Computed values

Calculations on gaseous InMe(AsH3) (name: (arsine)(methyl)indium) with ωB97X-D3(BJ) yield a Hirshfeld charge on the In atom of 0.19 e, a Hirshfeld charge on the methyl ligand of -0.30 e and a Hirshfeld charge on the arsine ligand of 0.11 e.
With r²SCAN+rVV10, we obtain for one N2 molecule in amorphous Si36F8O68 representing fluorosilicate glass (SiOF) with 7 at.% F (at the top of the barrier for crossing a ring of 7 Si and 7 O at one periodic cell's bottleneck, centred 2.2 Å from the nearest atom of the undisturbed structure, closest gas–glass contact N–O 2.55 Å) (remark: the glass is a bond-switching model) a Bader charge of the molecule of -0.04 e, a bond length in the molecule of 1.113 Å, a largest displacement of an atom of the glass of 0.52 Å and a strain energy of the glass of 0.27 eV.
With r²SCAN+rVV10, we obtain for the reaction P-O + HF → P-F + H-O of one molecule with one P-O bond in phosphosilicate glass with one P to eight Si (modelled as Si32P4O74) (at one 1.59 Å bond picked for a low product, with the attacked P bonded to 4 O, and the leaving O to 2 P at an angle of 132° to the bond) (remark: barely checked against measurements; the glass is a bond-switching model; other bonds change too; probably about 0.2 eV too low, to judge by coupled cluster on molecules; the highest of 2 saddles; the H passes by way of another atom; a higher saddle may lie on the way) a transition-state energy (relative to the free gas and the empty glass) of 0.84 eV and an activation barrier (from the molecule's lowest state beside the bond) of 1.59 eV.
With r²SCAN, we obtain for the polar Pca2₁ phase of HfO2 with 6.25 cat.% Ti ((111) film, -2% biaxial strain, Hf30Ti2O64 SQS cell, single domain, axis 1 = long axis, axis 3 ∥ P (fluorite reference)) (remark: not checked against measurements) an elastic constant C44 of 97 GPa, an elastic constant C55 of 101 GPa and an elastic constant C66 of 145 GPa.
Calculations on one Cu adatom on Cu(100) with substitutional Ga at x = 0.25 in the first atomic layer with transition-state theory on RPBE with r²SCAN+rVV10's prefactor (remark: not checked against measurements; the added element's arrangement is assumed; the prefactor is assumed, and may be tenfold off) yield a rate per path of exchange with a surface atom (25 °C) of 120000 s⁻¹, a rate per path of exchange with a surface atom (100 °C) of 3.7e+06 s⁻¹, a rate per path of exchange with a surface atom (250 °C) of 1.9e+08 s⁻¹ and a rate per path of exchange with a surface atom (400 °C) of 1.7e+09 s⁻¹.
Calculations on the gas-phase dissociative electron attachment e⁻ + AlMe(SMe) → Al(SMe) + CH3⁻ with r²SCAN-D4//ωB97X-D3(BJ) (remark: not checked against measurements) yield a thermochemical threshold energy at 0 K of 1.98 eV.
Calculations on the aqueous cleavage of the Si-O bond of Si(OH)3-OH by F⁻ with NH4⁺ (associative route in 1 M pre-associated etchant with 3 extra explicit solvent waters) with PBE0-D3(BJ)/SMD//B3LYP-D4 (remark: this method missed its lab check) yield a Gibbs energy of the reactant complex relative to the separated reactants (25 °C) of 6.8 kJ/mol, a Gibbs energy of the first transition state relative to the separated reactants (Si-F forms, 25 °C) of 45.9 kJ/mol, a Gibbs energy of the intermediate relative to the separated reactants (adduct, 25 °C) of 27.2 kJ/mol, a Gibbs energy of the second transition state relative to the separated reactants (Si-O breaks and H transfer, 25 °C) of 56.9 kJ/mol and a Gibbs energy of the product complex relative to the separated reactants (25 °C) of 20.3 kJ/mol.
With rev-vdW-DF2//r²SCAN+rVV10, we obtain for the etch step (*Si)2GeH2 + H(g) → (*Si)GeH3 + *Si• (H• breaking the Ge-Si back bond, from the Ge side; once the site has reacted with 1 H2) on Si0.5Ge0.5(100)-(2×1) with one H per dimer atom (Ge site, starting bonds (Å): H 1.53, H 1.54, Si 2.39, Si 2.40, cell 1.22 nm²) (remark: not checked against measurements; one random arrangement of the alloy) a reaction energy (from the separated reactants to the product) of -1.05 eV.
Calculations on Os on Mg's site in MgO (space group Fm-3m) (in its lowest form at each charge) with r²SCAN (remark: the supercell may bias an open shell's anisotropy; not checked against measurements) yield a slope of the formation energy with tensile biaxial strain in the (001) plane (charge +2, Fermi level at the valence band top, minimum over orientations) of -94 meV/%, a slope of the formation energy with tensile biaxial strain in the (001) plane (charge +2, Fermi level at the valence band top, maximum over orientations) of -75 meV/%, a slope of the formation energy with tensile strain under uniaxial stress along [110] (charge +2, Fermi level at the valence band top, minimum over orientations) of -44 meV/% and a slope of the formation energy with tensile strain under uniaxial stress along [110] (charge +2, Fermi level at the valence band top, maximum over orientations) of -36 meV/%.
With DD-RSH-CAM, we obtain for Sb_Al in Y3Al5O12 garnet (Wyckoff 16a site, 6-fold coordinated by O, mean neighbour distance 1.92 Å) (remark: the host's gap may be too wide) a transition level above valence band (+2/0) of 5.57 eV and a transition level below conduction band (+2/0) of 2.52 eV.
Calculations on a Zn atom (neighbours O at 1.91, 1.92 and 2.02 Å; H at 1.74 Å; nearest metal In at 3.12 Å; 1.74 Å from the defect) at an O vacancy holding one H (charge -1; as H on metal; the missing O was bonded to 3 In and 1 Zn; nearest metals Zn at 1.8 Å, In at 1.8 Å, In at 2.2 Å, Zn at 2.9 Å and In at 3.2 Å) in amorphous In-Zn oxide (In:Zn = 2:1) with HSE06 on r²SCAN geometries (remark: such values missed their lab check; a learned potential made the glass; it may ionize in a larger cell; metals trap two of the electrons, and in HSE06 such forms are almost never as stable as charge +1) yield a quadrupole coupling C_Q of ⁶⁷Zn of -20.3 MHz and a field-gradient asymmetry η of 0.68.
With ωB97X-D3(BJ), we obtain for the vapor-phase conversion of MoO2I2 and AlH(CH3)2 into MoH(O)2I and Al(CH3)2I by exchange of ligands a reaction entropy at 298 K and 1 bar of 11.1 J/(mol K) and a zero-point contribution to the reaction enthalpy of 3.0 kJ/mol.
With r²SCAN, we obtain for V on Ru's site at the intrinsic stacking fault on (111) in Ru (space group Fm-3m) (remark: this method missed its lab check) a change in the fault energy per 1% of sites (estimated for a dilute random solution) of -2.1 mJ/m².
With RPBE//r²SCAN+rVV10, we obtain for a neutral C atom on N's site in InN(10-10) surface without adsorbates (periodic surface cell, 1.61 nm²) (remark: r2SCAN+rVV10 missed its lab check) a segregation energy from the sixth atomic layer to the top atomic layer (negative if favourable) of -0.42 eV, a segregation energy from the sixth atomic layer to the second atomic layer (negative if favourable) of -0.39 eV, a segregation energy from the sixth atomic layer to the third atomic layer (negative if favourable) of -0.11 eV and a segregation energy from the sixth atomic layer to the fourth atomic layer (negative if favourable) of -0.11 eV.
Calculations on Rh adatom on free-standing 1L 1H-MoTe2 with one top-face Te atom exchanged for O with r²SCAN+rVV10 (remark: not checked against measurements) yield a barrier to pass through the sheet from its deepest site of 1.20 eV.
With RPBE//rev-vdW-DF2, we obtain for the reaction Ta(CH3)Cl2* → Ta(CH3)Cl* + Cl* on Si-terminated TaSi2(10-12) (remark: this method puts whole depositions too far uphill; the surface itself rearranges) a reaction energy (each species adsorbed separately) of -0.07 eV.